Computed values

With DFT (LDA), we obtain for In2GaAlS6 (No. 146) (R3-ordered, unlike-pair fraction 88%) a directionally averaged hole effective mass (harmonic mean) of 0.631 m₀.
With DFT (r2SCAN), we obtain for Na3V6N11 (No. 100) ((100) plane strained biaxially by +3.6%, remaining dimensions unchanged) a directionally averaged hole effective mass (harmonic mean) of 1.872 m₀, an elastic strain energy of 15.86 meV/atom and a direction-averaged in-plane stress σip (positive for tension) of 4.957 GPa.
Calculations on RbBiZr2O6 (P4/mmm) with DFT (PBE) (remark: doubtful) yield a directionally averaged hole effective mass (harmonic mean) of 1.842 m₀.
With TASK, we obtain for Ba3P4 (No. 43) a directionally averaged hole effective mass (harmonic mean) of 0.815 m₀.
Calculations on MgZnSe2 (No. 8) with DFT (LDA) yield a directionally averaged hole effective mass (harmonic mean) of 0.343 m₀.
Calculations on K2TaVO6 (No. 225) with DFT (r2SCAN) (remark: doubtful) yield a directionally averaged hole effective mass (harmonic mean) of 1.436 m₀.
With DFT (PBE), we obtain for YScSi2O7 (C2/c) (C2 order with 33% unlike pairs) (remark: doubtful) a directionally averaged hole effective mass (harmonic mean) of 3.106 m₀.
With DFT (PBE), we obtain for Mg2TiSiO6 (No. 146) ((10-10) plane strained biaxially by +1.6%, remaining dimensions unchanged) a directionally averaged hole effective mass (harmonic mean) of 1.661 m₀, an elastic strain energy of 5.558 meV/atom and a direction-averaged in-plane stress σip (positive for tension) of 5.929 GPa.